Computed values

According to DFT-PBEsol, a neutral vacancy on the Ca sublattice in cubic ZrCa6Se8 [Fm-3m] (30-atom supercell, referenced to the pure elements) has an E_form of 6.4 eV. At the HSE06@PBE level, a freestanding sheet of monoclinic Ga2In2S3Se [Cm] (thickness 1 layer) shows a calculated minimum direct band gap of 2.879 eV. At the DD-RSH-CAM level, monoclinic Ga2Ag2Se3Te [C2] shows a calculated largest energy gap near the Fermi level of 1.645 eV and a calculated occupied-unoccupied gap of 1.645 eV. At the DFT-PBEsol level, a neutral vacancy on the F sublattice (site 2 of 3) in monoclinic MnMoF5 [C2/c] (28-atom supercell, referenced to the pure elements) shows an E_form of 4.8 eV. According to SevenNet-0 (machine-learned potential), a Ti dopant on a W site in tetragonal Al2Mo5W [P-4m2] (1/4 substitution) has a substitution energy of -0.8 eV. At the PET-OMat-S (machine-learned potential) level, a neutral H interstitial in Ca2AuO2Br [R-3m] (24-atom cell, from the pure elements) shows an E_form of 1.1 eV. According to hybrid DFT (HSE06), a neutral vacancy on the F sublattice (3-fold site) in β-BiF3 (32 atoms per supercell) has a calculated largest energy gap near the Fermi level of 3.086 eV, a calculated occupied-unoccupied gap of 1.429 eV, a net magnetic moment of the simulation cell (spin only) of 1 Bohr magnetons and a maximum spin magnetic moment on a single atom of 0.177 Bohr magnetons. According to PET-OMat-S (machine-learned potential), SnGe2C4Si [I-4] has an E_f of 0.3 eV per atom. At the DFT-PBEsol level, a neutral Zn interstitial in Ba2Zn3In2 [C2/m] (28-atom cell) shows a mean density of states in a window of roughly ±0.4 eV centred on EF of 0.669 states/eV per atom. According to hybrid DFT (HSE06), a (100)-oriented film of WTi2B2 (thickness: approx. 9 Å, indexing: ordered cell, substitution: Hf for outermost Ti) has a calculated bandgap of 0.0 eV. At the hybrid DFT (HSE06) level, the (100) surface of GdTe2 [P4/nmm] (6.6 Å film) (remark: doubtful) shows a mean density of states in a window of roughly ±0.2 eV centred on EF of 0.322 states/eV per atom. At the DFT-PBEsol level, trigonal Al5Cu [P-3m1] shows a mean density of states in a window of roughly ±0.4 eV centred on EF of 0.398 states/eV per atom.